Simulation summary

With DFT-LDA, we obtain for a neutral Ni vacancy (V_{Ni}) (10-fold site) in Ni7GaP2 in I4/mmm, no. 139 (50 atoms per supercell) a density of states within about 0.4 eV of the Fermi level of 0.552 states/eV per atom.
With DFT (PBEsol), we obtain for BaPtBi in P-6m2, no. 187 a density of states within about 0.4 eV of the Fermi level of 0.644 states/eV per atom.
Calculations on substitutional Sc on the Ba site (Sc_{Ba}) in Ba2Nb5O9 in P4/mmm, no. 123 (1 in every 4 substituted) with HSE06 hybrid DFT (remark: doubtful: it includes the strain energy of another functional's geometry) yield a substitution energy of 2.35 eV.
Calculations on Y2RhSi2 in P4/mbm, no. 127 with BLYP (remark: doubtful: it includes the strain energy of another functional's geometry) yield an energy of formation of -0.83 eV per atom.
With HSE06 hybrid DFT, we obtain for Ba2IrPdIn4(010) surface in Amm2, no. 38 (4.5 Å thick film) a work function of 2.69 eV.
With r2SCAN meta-GGA, we obtain for a neutral In self-interstitial (In_{i}) in Sr8In2P in P-1, no. 2 (33-atom supercell, referenced to the pure elements) a defect formation energy of -0.74 eV.
Calculations on a neutral S vacancy (Vac_{S}) (site 1 of 10) in V3S5 in P1, no. 1 (32-atom supercell, V-rich conditions) with DFT (PBEsol) yield a defect formation energy of 1.04 eV.
With optB88-vdW, we obtain for a neutral Ta vacancy in Li3TaO4 in C2/m (48-atom cell) a net spin moment of the cell of 4.989 μB and a largest spin moment on one atom of 0.829 μB.
Calculations on substitutional Mn on the Mg site (Mn_{Mg}) in antifluorite Mg2C (1 in every 32 substituted) with DFT (PBEsol) yield a net spin moment of the cell of 5 μB and a largest spin moment on one atom of 3.696 μB.
Calculations on the (001) surface of NbV6Mo2 in C2/m (8.7 Å film) with r2SCAN meta-GGA yield a surface energy of 2.92 J/m².
Calculations on substitutional Ga on the Si site (Ga_{Si}) in a sheet of InSiTe3 (1 in every 6 substituted) with SCAN+rVV10 yield a work function of 5.53 eV.
Calculations on Ti3Nb2W2N7 in P3m1 with MACE-MPA-0 (machine-learned potential) yield a shear modulus (Hill average) of 151.3 GPa, a Young's modulus (Hill average) of 397.4 GPa, an elastic constant C11 of 624.0 GPa, an elastic constant C12 of 236.1 GPa, an elastic constant C13 of 198.3 GPa and an elastic constant C33 of 682.4 GPa.
With PBEsol+D3(BJ), we obtain for substitutional P on the S site (P_{S}) (site 1 of 2) in Cu2CdSiS3Te in Cm, no. 8 (1 in every 12 substituted) a calculated widest gap near the Fermi level of 0.504 eV and a calculated gap between filled and empty levels of 0.000 eV.
With B3LYP, we obtain for a neutral Ba vacancy (V_{Ba}) in BaRuCoO5 in C2/c, no. 15 (32 atoms per supercell) (remark: doubtful: the moment doesn't fit the electron count, so bands are partly filled on this k-mesh) a net spin moment of the cell of 7 μB and a largest spin moment on one atom of 2.994 μB.
Calculations on Ca2SnSe4(010) surface in Pbam, no. 55 (17.5 Å thick film) with DFT (PBEsol) yield an electron affinity of 4.80 eV.
With HSE06 hybrid DFT, we obtain for Cd substituting for Ag (4-fold site) in Ba2Ag3GaSn4 in P-4m2 (1 in 12) a density of states within about 0.4 eV of the Fermi level of 0.325 states/eV per atom.